Computed values

Pb3ICl5, atomically thin sheet by RPBE (remark: doubtful) -> electron affinity χ 3.83 eV
ordered SnS1.5Se0.5, atomically thin sheet by PBE (remark: doubtful) -> electron affinity χ 4.95 eV